Relaxed structures from a DFT study of As on O's site at the threading edge (a-type) dislocation in ZnO (P63mc)

They can include metastable forms and reference structures, such as a clean host or a free molecule. Learned potentials proposed many of the starting structures, and made any amorphous part.

The defect in the dipole's cell (AsO339Zn340, charge -1), relaxed in r2SCAN:
680
Lattice="27.3351 0 0 1.646 28.0585 -0.0001 0 0 10.4225" pbc="T T T"
Zn 18.116 8.437 0
Zn 21.309 8.416 0.007
Zn 24.489 8.508 0.004
Zn 19.711 11.234 0.024
Zn 22.831 11.284 0.034
Zn 16.627 11.373 0.004
Zn 25.876 11.519 0.011
Zn 18.193 14.155 0.017
Zn 24.28 14.311 0.036
Zn 27.271 14.613 0.01
Zn 19.736 16.889 0.015
Zn 16.799 17.271 0.014
Zn 25.636 17.419 0.045
Zn 1.364 17.618 0.004
Zn 21.252 14.028 0.066
Zn 22.652 17.03 0.147
Zn 21.252 20.851 1.294
O 21.658 22.697 1.764
O 3.217 9.021 1.933
O 8.932 9.047 1.927
O 6.073 9.325 1.881
O 10.622 11.849 1.945
O 4.505 12.079 1.93
O 7.633 12.089 1.927
O 6.066 14.934 1.948
O 9.188 14.868 1.948
O 18.611 20.034 1.851
O 23.895 20.213 1.906
O 27.004 20.391 1.944
O 19.689 0.147 1.955
O 16.322 0.191 1.965
O 23.092 0.223 1.959
O 12.893 0.378 1.967
O 26.555 0.411 1.963
O 2.667 0.604 1.97
O 9.462 0.593 1.973
O 6.068 0.68 1.976
O 18.013 2.888 1.964
O 21.38 2.884 1.964
O 14.641 2.979 1.967
O 24.784 2.976 1.966
O 0.901 3.164 1.971
O 11.221 3.17 1.971
O 4.36 3.411 1.986
O 7.777 3.418 1.987
O 19.702 5.615 1.97
O 23.04 5.644 1.972
O 16.375 5.669 1.967
O 13.03 5.803 1.966
O 26.413 5.765 1.971
O 2.51 6.002 1.973
O 9.619 6.032 1.972
O 6.065 6.389 2.006
O 18.12 8.445 1.973
O 21.309 8.422 1.979
O 24.485 8.515 1.977
O 14.968 8.58 1.964
O 27.59 8.721 1.964
O 11.885 8.778 1.956
O 19.719 11.252 1.986
O 22.824 11.302 1.996
O 16.639 11.386 1.97
O 25.873 11.515 1.978
O 13.61 11.613 1.96
O 1.519 11.811 1.956
O 21.256 14.075 2.016
O 18.216 14.175 1.974
O 24.287 14.293 1.997
O 15.217 14.45 1.963
O 27.261 14.618 1.979
O 12.213 14.671 1.956
O 2.946 14.849 1.956
O 19.775 16.952 1.957
O 16.824 17.266 1.976
O 25.657 17.421 2.004
O 13.813 17.496 1.961
O 1.368 17.633 1.966
O 4.486 17.739 1.957
O 7.637 17.747 1.955
O 10.76 17.66 1.957
O 15.545 20.3 1.959
O 12.432 20.432 1.957
O 2.838 20.502 1.957
O 6.049 20.546 1.957
O 9.257 20.521 1.957
O 17.695 22.86 1.962
O 24.997 22.99 1.955
O 14.323 23.097 1.955
O 11.004 23.223 1.961
O 28.359 23.163 1.955
O 4.364 23.26 1.96
O 7.688 23.28 1.962
O 19.657 25.435 1.971
O 23.05 25.507 1.961
O 16.201 25.651 1.97
O 26.532 25.734 1.956
O 2.629 25.905 1.961
O 12.773 25.865 1.967
O 6.02 25.995 1.966
O 9.39 25.982 1.968
O 22.739 17.002 2.099
Zn 21.366 24.553 2.524
Zn 19.694 2.032 2.578
Zn 16.307 2.08 2.58
Zn 23.101 2.11 2.579
Zn 12.888 2.263 2.583
Zn 26.552 2.294 2.584
Zn 2.68 2.492 2.589
Zn 9.45 2.482 2.589
Zn 6.07 2.569 2.595
Zn 18.025 4.759 2.59
Zn 21.376 4.756 2.592
Zn 24.752 4.849 2.592
Zn 14.673 4.853 2.588
Zn 0.839 5.034 2.593
Zn 11.281 5.043 2.589
Zn 4.317 5.286 2.612
Zn 7.819 5.295 2.61
Zn 16.502 7.527 2.603
Zn 19.707 7.475 2.609
Zn 22.924 7.503 2.611
Zn 13.358 7.647 2.596
Zn 26.106 7.607 2.607
Zn 1.855 7.781 2.598
Zn 10.297 7.81 2.592
Zn 4.766 8.07 2.611
Zn 7.393 8.09 2.615
Zn 18.133 10.294 2.619
Zn 21.286 10.27 2.629
Zn 15.043 10.432 2.603
Zn 24.423 10.363 2.626
Zn 12.022 10.631 2.592
Zn 27.475 10.569 2.607
Zn 3.117 10.86 2.585
Zn 9.037 10.885 2.578
Zn 6.074 11.122 2.57
Zn 19.697 13.084 2.643
Zn 16.617 13.232 2.609
Zn 25.892 13.358 2.627
Zn 13.626 13.468 2.596
Zn 1.529 13.658 2.603
Zn 10.625 13.697 2.589
Zn 4.537 13.908 2.595
Zn 7.607 13.919 2.591
Zn 18.18 16.004 2.619
Zn 15.221 16.301 2.609
Zn 12.222 16.525 2.596
Zn 27.275 16.471 2.622
Zn 2.967 16.694 2.604
Zn 9.17 16.714 2.596
Zn 6.065 16.78 2.598
Zn 16.961 19.123 2.568
Zn 25.546 19.286 2.602
Zn 13.935 19.355 2.593
Zn 1.292 19.49 2.598
Zn 10.818 19.518 2.589
Zn 4.458 19.598 2.591
Zn 7.647 19.605 2.59
Zn 15.919 22.141 2.584
Zn 23.397 22.052 2.643
Zn 26.728 22.244 2.58
Zn 12.631 22.291 2.582
Zn 2.719 22.367 2.582
Zn 6.032 22.413 2.584
Zn 9.333 22.386 2.584
Zn 17.869 24.748 2.572
Zn 24.849 24.876 2.563
Zn 14.432 24.969 2.581
Zn 28.29 25.04 2.574
Zn 4.346 25.135 2.581
Zn 11.053 25.097 2.583
Zn 7.702 25.154 2.585
Zn 19.646 27.356 2.566
Zn 23.048 27.411 2.566
Zn 16.208 27.542 2.578
Zn 26.514 27.619 2.575
Zn 12.774 27.749 2.582
Zn 2.633 27.789 2.58
Zn 6.03 27.876 2.587
Zn 9.392 27.863 2.588
Zn 22.85 13.138 2.653
Zn 21.263 15.887 2.683
Zn 24.356 16.107 2.698
Zn 19.765 18.69 2.728
Zn 22.736 18.819 2.711
Zn 18.966 21.686 2.832
O 21.177 20.049 2.996
O 4.753 7.995 4.536
O 7.409 8.003 4.536
O 3.119 10.853 4.545
O 9.035 10.875 4.539
O 6.075 11.111 4.515
O 4.543 13.896 4.55
O 7.601 13.906 4.546
O 16.92 19.15 4.539
O 21.343 24.549 4.542
O 16.308 2.104 4.568
O 19.696 2.053 4.567
O 23.1 2.13 4.567
O 12.889 2.283 4.572
O 26.548 2.315 4.571
O 2.676 2.503 4.581
O 9.45 2.49 4.582
O 6.069 2.571 4.587
O 18.028 4.778 4.571
O 21.376 4.777 4.573
O 14.676 4.871 4.57
O 24.748 4.87 4.573
O 0.835 5.051 4.577
O 11.283 5.056 4.574
O 4.324 5.283 4.597
O 7.809 5.289 4.597
O 16.507 7.535 4.569
O 19.709 7.487 4.577
O 22.922 7.515 4.578
O 13.362 7.648 4.56
O 26.102 7.615 4.57
O 1.85 7.778 4.556
O 10.305 7.802 4.551
O 18.135 10.297 4.581
O 21.288 10.275 4.593
O 15.038 10.424 4.567
O 24.426 10.361 4.589
O 12.02 10.622 4.559
O 27.479 10.562 4.572
O 19.704 13.088 4.602
O 22.858 13.131 4.614
O 16.6 13.212 4.571
O 25.903 13.348 4.594
O 13.618 13.458 4.565
O 1.536 13.651 4.568
O 10.616 13.686 4.556
O 21.291 15.88 4.632
O 18.14 15.964 4.569
O 15.222 16.299 4.575
O 12.215 16.513 4.566
O 27.277 16.465 4.588
O 2.974 16.684 4.567
O 9.165 16.703 4.56
O 6.067 16.77 4.56
O 13.916 19.344 4.567
O 25.599 19.289 4.565
O 1.313 19.483 4.571
O 10.809 19.508 4.564
O 4.465 19.591 4.564
O 7.646 19.599 4.563
O 23.262 21.993 4.622
O 15.992 22.134 4.588
O 26.694 22.245 4.574
O 12.649 22.292 4.575
O 2.709 22.373 4.57
O 6.03 22.417 4.569
O 9.337 22.388 4.57
O 17.868 24.753 4.57
O 24.833 24.864 4.554
O 14.439 24.971 4.575
O 4.342 25.147 4.569
O 11.055 25.105 4.572
O 28.281 25.051 4.565
O 7.701 25.163 4.571
O 19.642 27.378 4.561
O 23.046 27.419 4.56
O 16.208 27.562 4.57
O 26.507 27.633 4.564
O 2.628 27.806 4.57
O 12.776 27.761 4.574
O 6.028 27.888 4.576
O 9.392 27.873 4.577
O 24.359 16.096 4.651
O 19.626 18.621 4.673
O 22.846 18.759 4.662
O 19.36 21.834 4.702
Zn 21.198 19.784 4.978
Zn 6.069 6.411 5.12
Zn 6.077 9.301 5.149
Zn 23.032 25.522 5.144
Zn 16.318 0.219 5.178
Zn 19.688 0.172 5.179
Zn 23.085 0.245 5.175
Zn 12.891 0.401 5.187
Zn 26.552 0.435 5.182
Zn 2.666 0.619 5.189
Zn 9.462 0.605 5.19
Zn 6.068 0.687 5.193
Zn 18.012 2.904 5.187
Zn 21.381 2.902 5.186
Zn 14.639 2.996 5.184
Zn 24.783 2.994 5.185
Zn 0.902 3.181 5.186
Zn 11.219 3.185 5.186
Zn 4.363 3.41 5.19
Zn 7.774 3.414 5.19
Zn 19.702 5.619 5.196
Zn 23.043 5.648 5.194
Zn 16.371 5.671 5.19
Zn 13.019 5.804 5.176
Zn 26.422 5.767 5.182
Zn 2.531 6.008 5.162
Zn 9.599 6.036 5.158
Zn 18.118 8.435 5.211
Zn 21.309 8.412 5.219
Zn 24.488 8.5 5.215
Zn 14.965 8.565 5.2
Zn 27.593 8.704 5.206
Zn 11.886 8.762 5.192
Zn 3.225 9.009 5.184
Zn 8.929 9.033 5.18
Zn 19.715 11.234 5.238
Zn 22.832 11.277 5.244
Zn 16.623 11.363 5.217
Zn 25.886 11.494 5.229
Zn 13.602 11.598 5.199
Zn 1.528 11.797 5.201
Zn 10.617 11.834 5.191
Zn 4.514 12.062 5.188
Zn 7.63 12.072 5.185
Zn 18.182 14.133 5.238
Zn 15.201 14.44 5.203
Zn 27.278 14.607 5.216
Zn 12.198 14.657 5.199
Zn 2.961 14.837 5.205
Zn 6.069 14.925 5.199
Zn 9.179 14.856 5.198
Zn 16.815 17.289 5.183
Zn 25.679 17.433 5.225
Zn 13.795 17.491 5.208
Zn 1.387 17.63 5.216
Zn 4.495 17.739 5.206
Zn 7.637 17.746 5.203
Zn 10.751 17.656 5.204
Zn 23.994 20.215 5.235
Zn 15.496 20.311 5.214
Zn 12.412 20.439 5.205
Zn 27.054 20.414 5.224
Zn 2.861 20.516 5.205
Zn 9.253 20.528 5.202
Zn 6.055 20.556 5.202
Zn 21.376 22.688 5.242
Zn 24.951 23.009 5.195
Zn 14.347 23.108 5.212
Zn 11.013 23.237 5.198
Zn 28.348 23.187 5.196
Zn 4.363 23.279 5.195
Zn 7.691 23.295 5.196
Zn 19.642 25.481 5.152
Zn 16.198 25.683 5.191
Zn 26.52 25.755 5.178
Zn 2.626 25.928 5.187
Zn 12.775 25.882 5.192
Zn 6.02 26.011 5.191
Zn 9.392 25.996 5.192
Zn 21.267 14.039 5.272
Zn 24.313 14.256 5.284
Zn 19.731 16.811 5.287
Zn 22.75 16.969 5.334
Zn 18.475 20.063 5.33
Zn 17.718 22.923 5.287
O 21.089 20.066 6.858
O 3.215 9.021 7.144
O 8.931 9.046 7.139
O 6.072 9.324 7.092
O 4.504 12.077 7.142
O 7.632 12.089 7.138
O 19.629 25.512 7.149
O 23.054 25.546 7.14
O 16.308 0.216 7.17
O 19.689 0.166 7.169
O 23.098 0.237 7.167
O 12.893 0.378 7.178
O 26.558 0.414 7.172
O 2.667 0.603 7.182
O 9.465 0.589 7.185
O 6.069 0.678 7.188
O 18.012 2.896 7.174
O 21.383 2.893 7.174
O 14.635 2.988 7.175
O 24.787 2.982 7.176
O 0.902 3.166 7.181
O 11.22 3.17 7.182
O 4.36 3.411 7.197
O 7.777 3.416 7.198
O 19.703 5.62 7.181
O 16.374 5.674 7.179
O 23.042 5.651 7.183
O 13.027 5.806 7.177
O 26.414 5.77 7.182
O 2.51 6.005 7.186
O 9.618 6.031 7.183
O 6.066 6.388 7.217
O 21.31 8.431 7.191
O 18.122 8.452 7.184
O 24.484 8.525 7.188
O 14.967 8.58 7.175
O 27.587 8.729 7.178
O 11.883 8.778 7.166
O 19.723 11.268 7.199
O 22.822 11.318 7.206
O 16.637 11.384 7.182
O 25.863 11.538 7.196
O 13.608 11.611 7.17
O 1.516 11.811 7.167
O 10.621 11.848 7.157
O 21.263 14.115 7.221
O 18.205 14.175 7.195
O 15.212 14.445 7.174
O 24.263 14.354 7.245
O 27.257 14.618 7.187
O 12.209 14.67 7.167
O 2.944 14.846 7.167
O 6.065 14.934 7.159
O 9.185 14.868 7.159
O 19.752 16.914 7.229
O 16.807 17.275 7.161
O 25.656 17.432 7.202
O 13.799 17.499 7.176
O 1.365 17.63 7.182
O 4.484 17.74 7.171
O 7.634 17.749 7.167
O 10.754 17.663 7.169
O 15.511 20.301 7.179
O 23.982 20.276 7.19
O 12.417 20.437 7.172
O 27.017 20.397 7.191
O 2.846 20.504 7.172
O 6.049 20.548 7.17
O 9.253 20.523 7.17
O 21.389 22.778 7.239
O 17.823 22.866 7.244
O 24.942 23.013 7.166
O 14.384 23.076 7.191
O 11.022 23.219 7.178
O 28.336 23.16 7.176
O 4.359 23.259 7.174
O 7.692 23.279 7.175
O 16.215 25.652 7.181
O 26.528 25.738 7.164
O 2.626 25.903 7.173
O 12.784 25.855 7.18
O 6.02 25.993 7.178
O 9.395 25.978 7.18
O 22.682 17.184 7.281
O 18.446 20.131 7.275
Zn 19.808 18.782 7.571
Zn 22.546 19.106 7.73
Zn 19.598 21.768 7.708
Zn 23.247 22.057 7.698
Zn 21.345 24.706 7.727
Zn 19.695 2.048 7.79
Zn 16.302 2.098 7.791
Zn 23.104 2.12 7.79
Zn 12.887 2.263 7.795
Zn 26.553 2.295 7.793
Zn 2.679 2.491 7.8
Zn 9.45 2.479 7.8
Zn 6.07 2.568 7.807
Zn 18.025 4.766 7.802
Zn 21.378 4.763 7.804
Zn 14.671 4.86 7.799
Zn 24.753 4.854 7.803
Zn 0.838 5.036 7.803
Zn 11.281 5.043 7.8
Zn 4.316 5.286 7.822
Zn 7.819 5.293 7.822
Zn 16.504 7.532 7.814
Zn 19.709 7.481 7.82
Zn 22.925 7.509 7.823
Zn 13.357 7.648 7.808
Zn 26.104 7.612 7.818
Zn 1.852 7.784 7.81
Zn 10.297 7.809 7.803
Zn 4.764 8.071 7.823
Zn 7.391 8.087 7.825
Zn 18.139 10.302 7.829
Zn 21.287 10.28 7.841
Zn 15.042 10.431 7.816
Zn 24.418 10.372 7.838
Zn 12.021 10.63 7.803
Zn 27.466 10.579 7.819
Zn 3.114 10.86 7.795
Zn 9.035 10.884 7.789
Zn 6.073 11.121 7.781
Zn 19.71 13.109 7.847
Zn 16.611 13.226 7.824
Zn 25.871 13.387 7.841
Zn 13.622 13.466 7.806
Zn 1.523 13.658 7.811
Zn 10.622 13.696 7.8
Zn 4.535 13.906 7.806
Zn 7.605 13.918 7.802
Zn 18.142 16.007 7.835
Zn 15.213 16.3 7.801
Zn 12.213 16.523 7.806
Zn 27.259 16.47 7.822
Zn 2.964 16.691 7.813
Zn 9.166 16.714 7.807
Zn 6.064 16.779 7.809
Zn 16.892 19.102 7.85
Zn 25.545 19.28 7.816
Zn 13.912 19.356 7.811
Zn 1.304 19.487 7.806
Zn 10.809 19.519 7.806
Zn 4.462 19.598 7.806
Zn 7.645 19.606 7.805
Zn 16.049 22.115 7.79
Zn 12.666 22.293 7.79
Zn 26.672 22.253 7.776
Zn 2.705 22.37 7.791
Zn 6.031 22.416 7.796
Zn 9.343 22.389 7.795
Zn 17.894 24.753 7.8
Zn 24.834 24.89 7.766
Zn 14.45 24.957 7.792
Zn 28.283 25.04 7.783
Zn 4.344 25.135 7.793
Zn 11.06 25.094 7.796
Zn 7.704 25.154 7.797
Zn 19.63 27.4 7.779
Zn 23.055 27.436 7.773
Zn 16.209 27.543 7.789
Zn 26.515 27.623 7.78
Zn 12.778 27.742 7.794
Zn 2.632 27.788 7.79
Zn 6.03 27.875 7.798
Zn 9.393 27.861 7.799
Zn 22.839 13.154 7.866
Zn 21.301 15.936 7.894
Zn 24.277 16.21 7.88
O 19.967 18.71 9.621
O 4.751 7.997 9.748
O 7.407 8.003 9.747
O 6.074 11.112 9.726
O 23.345 22.136 9.71
O 21.357 24.723 9.74
O 16.302 2.115 9.781
O 19.695 2.071 9.778
O 23.105 2.15 9.778
O 12.887 2.282 9.784
O 26.554 2.326 9.781
O 2.679 2.505 9.792
O 9.45 2.489 9.793
O 6.069 2.57 9.798
O 18.027 4.785 9.783
O 21.377 4.785 9.784
O 14.674 4.875 9.782
O 24.751 4.879 9.784
O 0.837 5.057 9.787
O 11.283 5.057 9.786
O 4.324 5.285 9.808
O 7.81 5.289 9.808
O 16.505 7.538 9.78
O 19.708 7.491 9.788
O 22.924 7.52 9.789
O 26.102 7.621 9.781
O 13.362 7.651 9.773
O 1.848 7.784 9.768
O 10.304 7.802 9.762
O 18.131 10.297 9.791
O 21.288 10.279 9.804
O 15.04 10.43 9.78
O 24.424 10.369 9.799
O 12.019 10.623 9.77
O 27.469 10.576 9.783
O 3.114 10.857 9.756
O 9.034 10.876 9.75
O 19.694 13.084 9.805
O 22.848 13.136 9.824
O 16.607 13.227 9.787
O 25.876 13.381 9.806
O 13.617 13.46 9.776
O 1.524 13.658 9.779
O 10.615 13.688 9.767
O 4.539 13.898 9.761
O 7.6 13.908 9.757
O 21.262 15.856 9.84
O 18.159 16.006 9.793
O 24.244 16.184 9.849
O 15.23 16.301 9.774
O 12.22 16.515 9.777
O 27.226 16.478 9.797
O 2.956 16.685 9.778
O 9.165 16.705 9.772
O 6.06 16.771 9.771
O 17.069 19.119 9.814
O 13.982 19.345 9.789
O 25.426 19.288 9.807
O 1.267 19.474 9.783
O 10.834 19.51 9.781
O 4.449 19.59 9.78
O 7.649 19.6 9.778
O 19.517 21.888 9.786
O 16.034 22.119 9.797
O 26.681 22.24 9.78
O 12.663 22.285 9.782
O 2.705 22.363 9.779
O 6.03 22.413 9.78
O 9.342 22.385 9.78
O 17.886 24.765 9.804
O 24.848 24.943 9.765
O 14.446 24.966 9.786
O 28.285 25.05 9.776
O 4.344 25.142 9.78
O 11.059 25.1 9.784
O 7.703 25.16 9.783
O 19.633 27.412 9.779
O 23.057 27.466 9.77
O 16.207 27.56 9.783
O 26.52 27.661 9.771
O 2.632 27.806 9.781
O 12.776 27.756 9.785
O 6.029 27.886 9.787
O 9.392 27.87 9.788
As 21.728 19.196 10.047
Zn 21.445 22.83 10.141
Zn 6.069 6.411 10.331
Zn 18.688 20.124 10.285
Zn 16.306 0.234 10.395
Zn 19.688 0.191 10.386
Zn 23.1 0.269 10.389
Zn 12.89 0.399 10.397
Zn 26.565 0.449 10.396
Zn 2.67 0.62 10.4
Zn 9.463 0.602 10.401
Zn 6.069 0.685 10.404
Zn 18.009 2.911 10.399
Zn 21.383 2.911 10.398
Zn 14.633 3.002 10.398
Zn 24.79 3.005 10.397
Zn 0.908 3.188 10.398
Zn 11.217 3.185 10.397
Zn 4.364 3.412 10.401
Zn 7.774 3.413 10.401
Zn 19.701 5.623 10.407
Zn 16.368 5.675 10.401
Zn 23.045 5.654 10.405
Zn 13.017 5.808 10.388
Zn 26.426 5.775 10.394
Zn 2.532 6.014 10.372
Zn 9.598 6.036 10.37
Zn 14.965 8.57 10.412
Zn 27.59 8.716 10.414
Zn 11.885 8.764 10.404
Zn 3.224 9.013 10.396
Zn 8.928 9.033 10.391
Zn 6.076 9.302 10.36
Zn 13.6 11.6 10.411
Zn 1.525 11.802 10.413
Zn 10.616 11.835 10.403
Zn 4.513 12.062 10.399
Zn 7.629 12.073 10.396
Zn 15.197 14.442 10.415
Zn 12.197 14.658 10.412
Zn 2.957 14.836 10.417
Zn 6.067 14.925 10.41
Zn 9.178 14.858 10.409
Zn 13.8 17.488 10.417
Zn 4.485 17.735 10.417
Zn 7.633 17.745 10.415
Zn 10.753 17.656 10.417
Zn 15.591 20.293 10.415
Zn 12.453 20.431 10.413
Zn 27.004 20.394 10.404
Zn 2.834 20.505 10.413
Zn 9.265 20.524 10.412
Zn 24.057 20.487 10.404
Zn 6.049 20.551 10.412
Zn 17.819 22.876 10.369
Zn 14.378 23.091 10.391
Zn 24.988 23.108 10.39
Zn 11.024 23.229 10.403
Zn 28.345 23.18 10.397
Zn 4.36 23.272 10.403
Zn 7.694 23.29 10.405
Zn 19.633 25.527 10.395
Zn 23.056 25.588 10.391
Zn 16.203 25.677 10.4
Zn 26.548 25.792 10.393
Zn 2.63 25.927 10.397
Zn 12.78 25.875 10.401
Zn 6.021 26.008 10.402
Zn 9.395 25.992 10.403
